Computed values

CCSD(T)//PBE0-D3(BJ) gives the gas-phase reaction ZrCl3(O2CH) → ZrHCl3 + CO2 (remark: not checked against measurements; the saddle lies below the separated products) an activation enthalpy at 298 K (one step) of 177.4 kJ/mol.

harmonic transition-state theory on optB88-vdW//rev-vdW-DF2 predicts that the surface reaction RuCl(ads) + H(ads) → Ru(ads) + HCl(ads) on Ru(0001) (remark: the same calculation in rev-vdW-DF2 missed its lab check on barriers; probably too high; only an estimate, as no saddle converged) has a log10 of the forward rate constant in s⁻¹ (200 °C, per site at unit coverages) of -5.8, a log10 of the forward rate constant in s⁻¹ (300 °C, per site at unit coverages) of -2.2, a log10 of the forward rate constant in s⁻¹ (400 °C, per site at unit coverages) of 0.4 and a log10 of the backward rate constant in s⁻¹ (300 °C, per site at unit coverages) of 13.1.

r²SCAN predicts that a titanium dopant on a hafnium site in m-hafnium dioxide (charge 0) (remark: such values missed their lab check, which had only other elements) has an initial-state Hf 4f binding-energy shift from the perfect crystal (one atom 3.2 Å from the defect's centre) of 0.03 eV, an initial-state Hf 4f binding-energy shift from the perfect crystal (mean over 3 atoms 3.4 Å from the defect's centre) of -0.02 eV, an initial-state Hf 4f binding-energy shift from the perfect crystal (mean over 2 atoms 3.5 Å from the defect's centre) of -0.07 eV, an initial-state Hf 4f binding-energy shift from the perfect crystal (one atom 3.6 Å from the defect's centre) of -0.07 eV, an initial-state Hf 4f binding-energy shift from the perfect crystal (one atom 3.8 Å from the defect's centre) of 0.11 eV and an initial-state Hf 4f binding-energy shift from the perfect crystal (one atom 3.9 Å from the defect's centre) of 0.09 eV.

CCSD(T)//ωB97X-D3(BJ) predicts that gaseous ReO2Cl2 (name: dichlorodioxorhenium) (remark: not checked against measurements) has a vertical ionization energy of 9.17 eV, an adiabatic ionization energy of 8.80 eV, a vertical electron affinity of 2.46 eV, an adiabatic electron affinity of 2.91 eV and an anion vertical detachment energy of 3.17 eV.

r²SCAN-D4/SMD//B3LYP-D4 with no outer waters gives the aqueous equilibrium [Pb(NH2OH)(H2O)5]²⁺ + NH2OH ⇌ [Pb(NH2OH)2(H2O)3]²⁺ + 2 H2O (ligand, in any protonation state: hydroxylamine) (remark: the same calculation in ωB97M-V/SMD missed its lab check; the method's mean absolute error on like measurements is 8.8 log units) a log10 of the binding constant at 25 °C of 3.4.

r²SCAN gives NiAl (CsCl structure) Σ3 (44-5)/(-2-27)[1-10] ATGB (remark: not checked against measurements) a grain boundary energy of 0.575 J/m² and an excess volume per area of 0.14 Å.

optB88-vdW//rev-vdW-DF2 gives NO/NbSi2(10-12) (Si-terminated) (remark: the same calculation in rev-vdW-DF2 missed its lab check; the surface itself rearranges; some starts fell apart, so it may be short-lived) an adsorption energy (negative if bound) of -2.89 eV and a formation energy (against NH3(g), H2O(g) and H2(g)) of 1.21 eV.

r²SCAN with half a core hole gives an O atom (neighbours Zn at 1.92 Å (which has 4 O), Ga at 1.94 Å (5 O), In at 2.19 Å (5 O), In at 2.35 Å (6 O); 3.21 Å from the defect) at an O vacancy (charge +2; the missing O was bonded to 1 Ga and 2 Zn; nearest metals Zn at 2.4 Å, Ga at 2.5 Å, Zn at 2.7 Å, Zn at 3.0 Å and Zn at 3.4 Å) in amorphous In-Ga-Zn oxide (In:Ga:Zn = 5:1:3) (remark: such values missed their lab check; a learned potential made the glass; includes a lasting rearrangement of the glass) a shift of the onset of the O K-edge absorption (relative to the same atom without the defect) of -0.61 eV and a shift of the centroid of the O K-edge absorption (relative to the same atom without the defect) of 0.33 eV.

RPBE//rev-vdW-DF2 gives atomic O on Si-terminated IrSi(011) (axes b < a < c) (remark: the same calculation in rev-vdW-DF2 missed its lab check) a formation energy (against H2O(g) and H2(g)) of 0.47 eV.

rev-vdW-DF2 on r²SCAN+rVV10 geometries predicts that the reaction Sc-O + H2O → Sc-OH + H-O of one molecule with one Sc-O bond in a-Sc2O3 (mean over 3 typical bonds) (remark: the same calculation in r2SCAN+rVV10 missed its lab check on reaction energies; a learned potential made the glass; the search is unsure in glasses with a metal; many such bonds gave no path; at some sites the attacked bond doesn't fully break) has a reaction energy (from the free gas and the empty glass, negative if favourable) of 1.30 eV.

PBE0-D3(BJ) gives the gas-phase reaction SiH3(NHEt) → SiH2 + EtNH2 (remark: not checked against measurements; the saddle lies below the separated products) an activation enthalpy at 298 K (one step) of 272.0 kJ/mol and an activation entropy at 298 K and 1 bar (one step) of -6 J/(mol K).

PBEsol predicts that a coherent, periodic multilayer of rock-salt-type MgO and BeO with layers parallel to (001) (2 and 1 cation planes in turn, stress-free, space group Cc, pseudocubic axes a ≤ b) (remark: the same calculation in r2SCAN+rVV10 missed its lab check; the rock-salt cell is probably only metastable; functionals give different forms of the rock-salt cell; functionals give different space groups) has a soft-mode frequency along a of 232 cm-1, a soft-mode frequency along b of 303 cm-1, a soft-mode frequency along c of 365 cm-1, a soft-mode share of the ionic permittivity along a of 0.12, a soft-mode share of the ionic permittivity along b of 0.21 and a soft-mode share of the ionic permittivity along c of 0.38.

rev-vdW-DF2 predicts that the elementary step *NH → *H + *N on the Al/Rh-terminated (110) surface of RhAl (remark: this method missed its lab check) has an activation barrier from the adsorbed reactant of 1.72 eV.

RPA@PBEsol//r²SCAN+rVV10 predicts that NH3 adsorbed on graphite(0001) (coverage 0.77 per nm², intact) has an adsorption energy (negative if bound) of -0.09 eV.

ωB97M-V//ωB97X-D3(BJ) gives the gas-phase dissociative electron attachment e⁻ + Ti(CF3)(OMe)3 → Ti(CF3)(OMe)2⁻ (rearranged) + OCH3 (remark: not checked against measurements; spin-contaminated) a thermochemical threshold energy at 0 K of 1.53 eV.

LDA predicts that wurtzite AlN containing 33.3 at.% gadolinium relative to total cations ((0001) film at -3% biaxial strain, one quasi-random Al32Gd16N48 cell, lowest unconstrained path found for polarization reversal in 48 formula units) (remark: not checked against measurements; the path passes a structure below both polar states) has a switching barrier of 22.3 meV per formula unit.